Simulation summary

formula & symmetry & system & method & theoretical energy gap [eV] \\
\hline
orthorhombic C$_{4}$H$_{4}$I$_{2}$ZnN$_{2}$ & Imma & under an applied pressure of 3 GPa & sX-LDA & 2.0 \\
monoclinic FePd$_{8}$Cu$_{2}$ & C2/m & (001)-plane biaxial strain: -1% & r²SCAN & 0.0 \\
tetragonal Rh$_{3}$IrAl$_{4}$ & P4/mmm & - & HISS+SOC & 0.0 \\
tetragonal FeRh$_{3}$Ni$_{3}$ & I4mm & same cell size and shape as FeCo$_{3}$Ni$_{3}$ & HSE & 0.0 \\
Sb4Ta2O11 & P-1 & -1.5% biaxial strain in the (001) plane & HSE & 3.7 \\
PbBi2S4 & R-3m & - & HSE & 1.4 \\
tetragonal K$_{2}$SnCl$_{4}$I$_{2}$ & I4/mmm & - & HSE & 2.5 \\
monoclinic RePt$_{3}$S$_{8}$ & C2/m & - & vdW-DF & 0.0 \\